First-principles data

compound & method & remark & result \\
\hline
Pm$\bar{3}$m NbIr$_{3}$ (111)/P4$_{2}$/mnm TiO$_{2}$ (101) interface & r2SCAN+rVV10 & - & minimum atom–atom distance between film and substrate 1.95 angstrom; interface dipole barrier 0.32 eV \\
VSn$_{2}$/BeTe (001) & r2SCAN with HSE06 band edges & this method failed its lab check & electron Schottky barrier 1.90 eV; hole Schottky barrier 0.50 eV \\
Fe (110)/YF$_{3}$ (111) (β-YF3 structure) & r2SCAN+rVV10 with HSE06 band edges & - & electron Schottky barrier 3.85 eV \\
ScNi$_{2}$Ga/CdTe (001) & r2SCAN with HSE06 band edges & this method failed its lab check & electron Schottky barrier 0.11 eV; hole Schottky barrier 1.14 eV \\
crystalline NbTiN2 on amorphous HfSiO4 with 7 O/nm² between them & r2SCAN with HSE06 band edges & a learned potential made the glass; doubtful & hole Schottky barrier 3.262 eV \\
P63/mmc La(0001) on Fm-3m CaTe(100) & r2SCAN+rVV10 with HSE06 band edges & this method failed a lab check: a barrier's change between two metals on one substrate & electron Schottky barrier 0.13 eV; hole Schottky barrier 1.90 eV \\
a-P$_{0.6}$Zr$_{0.4}$O$_{2.3}$–monolayer WS$_{2}$ interface & r2SCAN with hybrid band edges & a learned potential made the glass; this method failed its lab check & conduction-band offset (insulator minus the semiconductor) 1.381 eV; valence-band offset (semiconductor minus the insulator) 4.11 eV \\
P$\bar{4}$m2 InGaP$_{2}$ (100) [zincblende (110)]/F$\bar{4}$3m GaAs (110) interface & r2SCAN+rVV10 & - & ideal work of separation 1.84 J/m²; d$_{min}$ across the interface 2.35 angstrom; interface dipole potential step 0.18 eV \\
1L-SbI$_{3}$/1L-SnS & r2SCAN+rVV10 & - & binding energy per unit area 13.62 meV/Å^2; interlayer distance 3.539 angstrom; interfacial dipole step ΔV -0.005 eV \\
largely disordered Ni$_{3}$Zr on an a-ZrO$_{2}$ substrate, interfacial oxygen 7 nm⁻² & r2SCAN with HSE06 band edges & a learned potential made the glass; doubtful & hole Schottky barrier 3.746 eV \\
Pm$\bar{3}$m YB$_{6}$ (110) on top of I4mm BaSrTi$_{2}$O$_{6}$ (100) [perovskite (110)] & r2SCAN+rVV10 with HSE06 band edges & this method failed a lab check: a barrier's change between two metals on one substrate & electron Schottky barrier 0.42 eV; hole Schottky barrier 2.88 eV \\
I4/mmm Y$_{2}$BiO$_{2}$ (101)/I$\bar{4}$2d CuBSe$_{2}$ (110) interface & r2SCAN+rVV10 & - & minimum atom–atom distance between film and substrate 2.10 angstrom; interface dipole barrier -2.11 eV \\